DFT results

Task: estimate the LDA result for a (100) slab of Ba4SbI5 (space group C2/m, #12) (10.1 Å film).
Answer: EA 2.92 eV